Simulation summary

[HSE12s] MgLaZn2In [I-4m2]: DOS near EF (about ±0.4 eV) = 0.463 states/eV per atom
[HISS] WTa2Ru5 [Fmm2]: DOS near EF (about ±0.4 eV) = 0.532 states/eV per atom